Calculated properties

DFT (PBEsol) predicts that the band of the Si-O stretch of OH bonded to Si (mixed with the motion of the slab's own bonds; 4 modes per cell) at the reacting site before the step O-H* + SiMe2(NMe2)2 → O-SiMe(NMe2)2* + CH4 on amorphous SiO2 with 4.1 OH/nm² (A_cell = 1.5 nm²) (remark: one small patch, and a learned potential made the glass) has a mean length of the stretching bonds of 1.630 Å.
r2SCAN+rVV10 gives the band of the antisymmetric Si-H stretch of SiH2 bonded to two Si (one mode per cell) at the reacting site after the step SiH2(g) → SiH2* (at the two atoms of one dimer (bare Si and bare Si)) on pristine Si(001)(2×1) (A_cell = 2.4 nm²) (remark: the product may have lower forms) a mean length of the stretching bonds of 1.483 Å and a Cartesian force constant between the bond's two atoms (along the bond) of 17.0 eV/Å².
rev-vdW-DF2 gives the band of the antisymmetric N-H stretch of NH2 bonded to Si (the lower in wavenumber of 2 such; 2 modes per cell) on a-Si3N4 with NH2 and NH surface densities of 4.3 and 4.3 nm⁻² (A_cell = 1.2 nm²) (remark: one small patch, and a learned potential made the glass) a mean length of the stretching bonds of 1.024 Å.
DFT (PBEsol) gives the band of the Ge-H stretch of GeH bonded to Ge and two Si (one mode per cell) at the reacting site after the step Si-H* + HfCl4 → Si-HfCl3* + HCl on Si0.5Ge0.5(100)-(2×1), with one H on each dimer atom (1.2 nm² cell) (remark: one random arrangement of the alloy; the product may have lower forms) a mean length of the stretching bonds of 1.546 Å.
rev-vdW-DF2 predicts that the band of the O-H stretch of hydrogen-bonded OH bonded to two Al (one mode per cell) at the reacting site before the step O-H* + SiMe3Cl → O-SiMe3* + HCl on α-Al2O3(0001) (hydroxylated, bridging OH: 15.3 nm⁻²) (A_cell = 1.4 nm²) has a mean length of the stretching bonds of 0.986 Å.
DFT (PBEsol) gives the band of the antisymmetric C-H stretch of CH3 bonded to Si (6 modes per cell) at the reacting site after the step Ge-H* + SiMe3(NMe2) → Ge-SiMe3* + HNMe2 on H-saturated Ge(100)-2×1 (two H per dimer, one on each Ge) (A_cell = 1.3 nm²) (remark: the product may have lower forms) a mean length of the stretching bonds of 1.104 Å.
r2SCAN+rVV10 gives the band of the O-H stretch of OH bonded to three Zn (one mode per cell) at the reacting site after the step O-H* + SiMe3(NMe2) → O-SiMe3* + HNMe2 on hydroxylated wurtzite ZnO(0001), with 5.6 bridging OH per nm² (1.1 nm² cell) (remark: the slab has an unscreened polarization field; the product may have lower forms) a mean length of the stretching bonds of 0.961 Å and a Cartesian force constant between the bond's two atoms (along the bond) of 50.0 eV/Å².
rev-vdW-DF2 predicts that the band of the symmetric W-F stretch of F bonded to W (mixed with the bend of OH bonded to two Hf; one mode per cell) at the reacting site after the step O-H* + WF6 → O-WF5* + HF on hydroxylated monoclinic HfO2(-111) with terminal and bridging OH densities of 2.3 and 2.3 nm⁻² respectively (A_cell = 1.3 nm²) (remark: the product may have lower forms) has a mean length of the stretching bonds of 1.861 Å.